- TiHfPbSrO6 (space group No. 82): HSEsol (remark: doubtful: it includes the strain energy of another functional's geometry) E_mix (ref. Sr2HfTiO6 and Pb2HfTiO6, both I4/m) -0.796 meV atom⁻¹